Crystal	Case	Functional	Remark	Result
SiHF(ads) → SiF(ads) + H(ads) on the Pt(111) surface	-	optB88-vdW//rev-vdW-DF2	not checked against measurements	reaction energy at infinite separation of the adsorbed species -0.75 eV
diamond-cubic Ge	point defect Au(Ge), ground-state structure at each charge state q	hybrid DFT (HSE06)	the spin is unsure; a charge isn't stable at this strain	defect level (0/-1) above E_v with -2% biaxial strain in the (001) plane, in the energetically preferred orientation -0.005 eV; defect level (0/-1) above E_v with +2% biaxial strain in the (001) plane, in the energetically preferred orientation -0.160 eV
Co(CH2CHCH2)(CO)3 adsorbed on Si-terminated CoSi2(111) precovered with 2.7 N(CH3)2 per nm²	1.49 nm² cell	optB88-vdW//rev-vdW-DF2	the same calculation in rev-vdW-DF2 missed its lab check on clean surfaces	surface binding energy of the adsorbate, E_b (negative if bound) -0.93 eV; E_ads − E_ads(clean surface), positive if weaker -0.24 eV
oxidative addition Ru(C6H6)(g) + CH4(g) → RuH(C6H6)(CH3)(g)	-	CCSD(T)//ωB97X-D3(BJ) (ωB97X-V for some structures)	the same calculation in ωB97M-V missed its lab check on activation energies; spin-contaminated; a lower saddle may exist; a far lower saddle may exist; its basis overbinds saddles with such heavy atoms, so the barrier is probably too low	relative enthalpy ΔH of the singlet TS in step 2 of 2 at 298 K (separated reactants as zero) -0.4 kJ/mol
amorphous In-Ga mixed oxide with a molar In-to-Ga ratio of 1:2	In atom (with a share of the trapped electrons; neighbours O at 2.13, 2.24, 2.25 and 2.31 Å; nearest metal Ga at 2.78 Å; 2.2 Å from the defect) at an O vacancy (charge 0; the missing O was bonded to 3 Ga; nearest metals Ga at 1.5 Å, In at 2.2 Å, Ga at 2.8 Å, Ga at 2.9 Å and Ga at 3.4 Å)	DFT (r2SCAN)	not checked against measurements; a learned potential made the glass; with the core hole its sign may differ	initial-state In 1s core-level binding energy shift relative to the In average in the defect-free film 0.01 eV; In 1s BE shift (initial state only, same atom, defective minus pristine) -0.52 eV
monoclinic ZrO2	Si(Zr)–O(i) complex, charge -1, spin 1/2, about C1 symmetry, nucleus: O with 1 O at 1.99 Å and 3 Zr at 2.16 to 2.17 Å, 1.99 Å from the atom with the most spin	hybrid DFT (HSE06)	this charge is never the stable one	local p-channel spin population (PAW-sphere projection) 0.403 electrons
hydroxylated monoclinic HfO2(-111), with 2.3 terminal OH and 2.3 bridging OH per nm²	band of the Hf-O stretch of OH bonded to two Hf (mixed with the antisymmetric Hf-O stretch of O bonded to three Hf and Mo; one mode per cell) at the reacting site after the step O-H* + MoF6 → O-MoF5* + HF, 1.3 nm² cell	rev-vdW-DF2	such values missed their lab check in r2SCAN+rVV10; other bonds also changed, which the equation doesn't show; the product may have lower forms; less sure, as it couples to atoms that were held	wave number (harmonic) 568 cm⁻¹
SiCl2I2 adsorbed on Ni/Si-terminated NiSi(010) (axes b < a < c)	-	rev-vdW-DF2	this method missed its lab check on binding energies	harmonic Gibbs free energy of adsorption at 10 Pa and 200 °C 0.43 eV; harmonic Gibbs free energy of adsorption at 10 Pa and 300 °C 0.69 eV; harmonic Gibbs free energy of adsorption at 10 Pa and 400 °C 0.94 eV